{"compound": "AuRuTe4", "space_group": "P2/m, monoclinic", "method": "DFT (r2SCAN)", "shear modulus [GPa]": 25, "Young's modulus [GPa]": 61}